At the r2SCAN level, interstitial Cu (Cuᵢ) diffusion in 3C-silicon carbide (space group F4̄3m) (path: the lowest for long-range travel, charge +1) (remark: not checked against measurements) shows a lowest principal value of the elastic dipole difference, saddle point minus orientation-averaged ground state (positive = expansive) of -4.3 eV, an intermediate principal value of the saddle-point elastic dipole tensor relative to the orientation-averaged ground state (positive = expansive) of 6.2 eV and a highest principal value of the activation elastic dipole tensor (saddle point minus orientation-averaged ground state, positive for expansion) of 6.2 eV.